{"formula": "HfTiSe4", "case": "sheet, biaxial in-plane strain ε = +1.5%", "xc": "CHGNet 0.3.0 (machine-learned potential)", "energy relative to the unstrained cell [meV/atom]": 1.631, "mean in-plane stress, positive in tension [N/m]": 0.458}
{"formula": "hexagonal BN", "case": "ε_biax = -2% in the (0001) plane", "xc": "rev-vdW-DF2", "energy relative to the unstrained cell [meV/atom]": 25.61, "mean in-plane stress, positive in tension [GPa]": -23.76}
{"formula": "tetragonal InGa4As2Sb3", "sg": "I-4m2", "case": "under biaxial strain of +2.4% in the (001) plane, other dimensions fixed", "xc": "PBEsol", "remark": "doubtful", "energy relative to the unstrained cell [meV/atom]": 10.88}
{"formula": "rhombohedral Ni3SnPbS2", "sg": "R-3m", "case": "ε_biax = +1% in the (0001) plane", "xc": "PET-MAD-S 1.6 (machine-learned potential)", "energy relative to the unstrained cell [meV/atom]": 0.860, "mean in-plane stress, positive in tension [GPa]": 0.798}